DFT results

crystal  space group  system  observed  functional  remark  electron affinity [eV]
SnBiSbTe₄  -  sheet  -  PBEsol  -  4.35
chalcopyrite CuGaSe2  I-42d  (110) surface, 5.9 Å film  CuGaSe2 (I-42d): electron affinity 4 eV  HSE06  -  4.47
tetragonal ordered Sc₀.₅In₀.₂₅Al₀.₂₅N(110)  P4/mmm  film thickness 8.9 Å  -  r2SCAN+D3(BJ)-ATM  -  3.11
hexagonal Sc₂CS(112̄0)  P6₃/mmc  film thickness 8.5 Å  -  r²SCAN  -  3.70
monoclinic VSnPtSe₆  Cm  sheet, 2-layer stack  -  r²SCAN  doubtful  5.68
rhombohedral ScGeBiTe₄  R3m  sheet, layer number N = 1  -  HSE06  doubtful  4.79
monoclinic Ag₂PbBr₄(110)  C2/m  film thickness 4.2 Å  -  SG4  -  4.42
monoclinic ordered Hf₀.₆Ti₀.₄S₂  C2/m  sheet, 2-layer stack  -  LDA  -  5.93